First-principles data

With DFT (PBEsol), we obtain for tetragonal Zr₂Cd₃ in I4/mmm a density of 8.26 g/cm³, an energy above competing phases of 35 meV/atom and a states at Fermi level of 0.57 per eV per atom.